When Sn substituting for Si in Cu2HgSiSe4 (Pmn21) (1 in 4) is calculated with PET-OMat-S (machine-learned potential), the energy of substitution is 0.2 eV.